{"compound": "monoclinic zirconia", "system": "missing zirconium atom (V_Zr), charge -1, spin 1/2, about C1 symmetry, nucleus: Zr with 7 O at 1.92 to 2.75 Å, 2.75 Å from the atom with the most spin", "method": "PBEsol on HSE06 geometries", "remark": "the state is in doubt; the isotropic part is numerically unsure by about 3 MHz; the isotropic part lacks core polarization", "⁹¹Zr isotropic hyperfine coupling constant [MHz]": 2.72}